Crystal; Symmetry; Case; Theory; Remark; Vertical PL energy, valence band hole captured by the defect at q = -3 [eV]
monoclinic HfO2; P21/c; Nb on Hf's site next to a vacancy of O, on the O site with 4 Hf neighbours at a mean 2.20 Å, net spin 1 μB at charge -2 and 2 μB at charge -3, in a metastable form at charge -3; r²SCAN; "one charge would lose its carrier to a band; the host also self-traps holes; such energies were too low in their lab check"; 4.10